Crystal & Symmetry & Functional & Electric field gradient (EFG) Vzz at phosphorus nuclei [×10²¹ V/m²] & Asymmetry parameter η of the P EFG tensor \\
\hline
Y2Pd3P & Fmmm & r2SCAN & -1.88 & 0.03 \\